Simulation summary

Compound & Functional & Work of separation [J m⁻²] & Minimum interfacial distance [angstrom] & Interface dipole [eV] \\
\hline
cubic BaSe(100) on top of hexagonal BaAgSb(10-10) & r2SCAN+rVV10 & 0.632 & 2.55 & -0.672 \\